{"compound": "tetragonal MnFeCoNi9 intermetallic", "space_group": "P4mm, No. 99", "method": "DFT (PBEsol)", "E_f [eV per atom]": -0.05}
{"compound": "Hf5Te6Se2", "space_group": "C2/m", "method": "r2SCAN meta-GGA", "remark": "doubtful: it includes the strain energy of another functional's geometry", "E_f [eV per atom]": -1.05}
{"compound": "MnFe2Pb3", "space_group": "Cmmm", "method": "PET-OMat-S (machine-learned potential)", "E_f [eV per atom]": 0.54}
{"compound": "ZrSn2S2Se4", "space_group": "Cm", "method": "r²SCAN+D3(BJ)", "E_f [eV per atom]": -0.84}
{"compound": "Os2Au5Si", "space_group": "Pbam", "method": "MS0", "remark": "doubtful: it includes the strain energy of another functional's geometry", "E_f [eV per atom]": 0.36}
{"compound": "BaAu2Ge", "space_group": "P63/mmc", "method": "DFT (PBEsol)", "E_f [eV per atom]": -0.48}
{"compound": "monoclinic In6N2P3Sb", "space_group": "Pm, No. 6", "method": "DFT-LDA", "remark": "doubtful: it includes the strain energy of another functional's geometry", "E_f [eV per atom]": -0.02}
{"compound": "hexagonal ScTi3Bi2P2 (scandium titanium bismuth phosphide)", "space_group": "P-6m2, No. 187", "system": "P3m1 ordered phase, 28% dissimilar pairs", "method": "rMS-RPBEl", "remark": "doubtful: it includes the strain energy of another functional's geometry", "E_f [eV per atom]": -0.84}
{"compound": "tetragonal Hf4Ru5Li intermetallic", "space_group": "P4/mmm, No. 123", "method": "r²SCAN+SOC", "E_f [eV per atom]": -0.60}
{"compound": "trigonal Mo2S3Se3Sn", "space_group": "P3m1, No. 156", "method": "r²SCAN+rVV10", "E_f [eV per atom]": -0.51}
{"compound": "monoclinic PSe5Zr4", "space_group": "C2/m, No. 12", "method": "r²SCAN+D3(BJ)-ATM+SOC", "remark": "doubtful: it includes the strain energy of another functional's geometry", "E_f [eV per atom]": -1.60}
{"compound": "monoclinic HgSnAs2 (mercury tin arsenide)", "space_group": "Cm, No. 8", "method": "r2SCAN meta-GGA", "E_f [eV per atom]": 0.00}
{"compound": "Ca2ScAgS4", "space_group": "P2/m", "method": "MACE-MPA-0 (machine-learned potential)", "E_f [eV per atom]": -1.62}
{"compound": "tetragonal FeGaAl intermetallic", "space_group": "I4mm, No. 107", "method": "DFT-LDA", "E_f [eV per atom]": -0.34}
{"compound": "RbNa5As2", "space_group": "Immm", "method": "r2SCAN meta-GGA", "E_f [eV per atom]": -0.49}
{"compound": "Hf2Rh6C", "space_group": "Fm-3m", "method": "DFT-LDA", "remark": "doubtful: it includes the strain energy of another functional's geometry", "E_f [eV per atom]": -0.74}
{"compound": "tetragonal Gd4Fe3CoSi4 (gadolinium iron cobalt silicide)", "space_group": "I-42m, No. 121", "method": "PET-OMat-S (machine-learned potential)", "E_f [eV per atom]": -0.65}
{"compound": "trigonal MgLaNi2Sb2 (magnesium lanthanum nickel antimonide)", "space_group": "P-3m1, No. 164", "method": "DFT-LDA", "remark": "doubtful: it includes the strain energy of another functional's geometry", "E_f [eV per atom]": -0.67}
{"compound": "trigonal C5Mo2Si2Ta", "space_group": "P3m1, No. 156", "method": "revTPSS", "remark": "doubtful: it includes the strain energy of another functional's geometry", "E_f [eV per atom]": 0.14}
{"compound": "monoclinic HfS2Se2Sn", "space_group": "C2/m, No. 12", "method": "r2SCAN meta-GGA", "remark": "doubtful: it includes the strain energy of another functional's geometry", "E_f [eV per atom]": -1.00}
{"compound": "YCu2GeP", "space_group": "I4mm", "method": "optB88-vdW", "remark": "doubtful: it includes the strain energy of another functional's geometry", "E_f [eV per atom]": -0.54}
{"compound": "rhombohedral Sc5Hf3As8 (scandium hafnium arsenide)", "space_group": "R-3m, No. 166", "method": "r2SCAN meta-GGA", "E_f [eV per atom]": -1.46}
{"compound": "triclinic Ag2BiGaSe4 (silver bismuth gallium selenide)", "space_group": "P1, No. 1", "system": "ordered P1 structure", "method": "DFT (PBEsol)", "E_f [eV per atom]": -0.26}
{"compound": "tetragonal BaBrLaS2", "space_group": "P4/nmm, No. 129", "method": "PET-MAD-S 1.6 (machine-learned potential)", "E_f [eV per atom]": -2.33}
{"compound": "tetragonal Pb2NbO4 (lead niobium oxide)", "space_group": "I4/mmm, No. 139", "method": "WC", "remark": "doubtful: it includes the strain energy of another functional's geometry", "E_f [eV per atom]": -1.73}
{"compound": "tetragonal ZrIrGa5 intermetallic", "space_group": "P4/mmm, No. 123", "method": "DFT-LDA", "remark": "doubtful: it includes the strain energy of another functional's geometry", "E_f [eV per atom]": -0.50}
{"compound": "monoclinic HfSn2TiS8 (hafnium tin titanium sulfide)", "space_group": "C2/m, No. 12", "method": "PET-OMAD-S (machine-learned potential)", "E_f [eV per atom]": -0.90}
{"compound": "tetragonal La2Pd2Tl intermetallic", "space_group": "P4/mbm, No. 127", "method": "DFT (PBEsol)", "E_f [eV per atom]": -0.77}
{"compound": "monoclinic VFe2Pt2 intermetallic", "space_group": "C2/m, No. 12", "method": "r²SCAN-L", "remark": "doubtful: it includes the strain energy of another functional's geometry", "E_f [eV per atom]": -0.25}
{"compound": "monoclinic NiAu5 intermetallic", "space_group": "C2/m, No. 12", "method": "PET-OMat-S (machine-learned potential)", "E_f [eV per atom]": 0.03}
{"compound": "hexagonal CsScTe2 (cesium scandium telluride)", "space_group": "P63/mmc, No. 194", "method": "DFT (PBEsol)", "E_f [eV per atom]": -1.24}
{"compound": "tetragonal WMnFeGa intermetallic", "space_group": "P-42m, No. 111", "method": "DFT (PBEsol)", "E_f [eV per atom]": -0.11}